Simulation summary

PBEsol gives NaLiCO3 (P6_3/mmc, #194) (remark: doubtful: the cell and its end members may not have kept one structure) an energy of mixing ΔE_mix (reference states: Na2CO3 and Li2CO3, both in space group P63/mmc) of 72.22 meV per atom.